Simulation summary

[the study of a defect (r²SCAN, against HSE06's band edges)] orthorhombic Ca₂PN₃ (space group Cmce), substitutional C on the N site (C_N): defect formation energy E_f (E_F at midgap, most favorable chemical potentials) = 1.51 eV
[the study of a defect (r²SCAN, against HSE06's band edges)] WO3 (space group P21/c), interstitial H: defect formation energy E_f (E_F at midgap, most favorable chemical potentials) = -0.97 eV
[the study of a defect (r²SCAN+rVV10, against HSE06's band edges, with one trapped carrier's self-interaction removed)] trigonal CdMg₄Te₅ (space group P3m1), substitutional In on the Mg site (In_Mg): defect formation energy E_f (E_F at midgap, most favorable chemical potentials) = 0.32 eV
[the study of a defect (r²SCAN+rVV10, against HSE06's band edges)] SiTeS (space group P21/c), interstitial N: defect formation energy E_f (E_F at midgap, most favorable chemical potentials) = 2.77 eV, interstitial formation energy at mid-gap (elemental reference) = 0.60 eV
[the study of a defect (r²SCAN+rVV10, against HSE06's band edges, with one trapped carrier's self-interaction removed)] monoclinic Sr₂O₂F₂ (space group C2/m), substitutional K on the Sr site (K_Sr): defect formation energy E_f (E_F at midgap, most favorable chemical potentials) = -0.49 eV
[the study of a defect (r²SCAN, against HSE06's band edges, with one trapped carrier's self-interaction removed)] trigonal MgCa₂O₃ (space group P-3m1), substitutional Sr on the Ca site (Sr_Ca): defect formation energy E_f (E_F at midgap, most favorable chemical potentials) = 0.57 eV
[the study of a defect (r²SCAN, against HSE06's band edges, with one trapped carrier's self-interaction removed)] tetragonal HfSr₂O₄ (space group P4₂/ncm), substitutional Na on the Sr site (Na_Sr): defect formation energy E_f (E_F at midgap, most favorable chemical potentials) = -0.09 eV
[the study of a defect (r²SCAN, against HSE06's band edges)] Cu2ZnSiTe3S (space group Cm), Sb on Si's site: defect formation energy E_f (E_F at midgap, most favorable chemical potentials) = 0.98 eV, E_form (lowest-energy defect site, midgap E_F, growth conditions favouring the defect) = 0.98 eV
[the study of a defect (r²SCAN, against HSE06's band edges)] moganite (SiO₂), substitutional Cr on the Si site (Cr_Si): defect formation energy E_f (E_F at midgap, most favorable chemical potentials) = 1.39 eV
[the study of a defect (r²SCAN, against HSE06's band edges)] Lu3Ga5O12 (space group Ia-3d), interstitial Co: defect formation energy E_f (E_F at midgap, most favorable chemical potentials) = 2.98 eV, interstitial formation energy at mid-gap (elemental reference) = 2.98 eV
[the study of a defect (r²SCAN+rVV10, against HSE06's band edges)] GeAsSe (space group Pnna), interstitial H: defect formation energy E_f (E_F at midgap, most favorable chemical potentials) = 1.38 eV
[the study of a defect (r²SCAN, against HSE06's band edges)] monoclinic Ta₃LiO₈ (space group P2₁/c), substitutional Rh on the Ta site (Rh_Ta): defect formation energy E_f (E_F at midgap, most favorable chemical potentials) = 1.40 eV
[the study of a defect (r²SCAN, against HSE06's band edges)] tetragonal SnCd₂SiP₄ (space group I-4), substitutional Rh on the Sn site (Rh_Sn): defect formation energy E_f (E_F at midgap, most favorable chemical potentials) = 2.62 eV, E_form (lowest-energy defect site, midgap E_F, growth conditions favouring the defect) = 2.62 eV
[the study of a defect (r²SCAN, against HSE06's band edges)] CuHg2AlSe4 (space group I-4), interstitial N: defect formation energy E_f (E_F at midgap, most favorable chemical potentials) = 3.61 eV, interstitial formation energy at mid-gap (elemental reference) = 2.58 eV
[the study of a defect (r²SCAN, against HSE06's band edges)] monoclinic Mg₂Ge₂As₃P (space group C2), Fe in an interstitial position (Feᵢ): defect formation energy E_f (E_F at midgap, most favorable chemical potentials) = 3.01 eV, interstitial formation energy at mid-gap (elemental reference) = 1.99 eV
[the study of a defect (r²SCAN, against HSE06's band edges)] monoclinic Al₃GaN₄ (space group Pm), substitutional Pd on the Ga site (Pd_Ga): defect formation energy E_f (E_F at midgap, most favorable chemical potentials) = 6.06 eV